Computed values

Within DFT-PBE, a neutral O vacancy (site 3 of 6) in HfZr3O8 (Amm2) (24-atom cell) is found to have a maximum displacement of a host atom from its unrelaxed position of 0.096 angstrom.
The (100) surface of Zn3S2Se (Imm2) (3.8 Å film) was studied in HSE06@PBE, where its ionization potential equals 6.7 eV.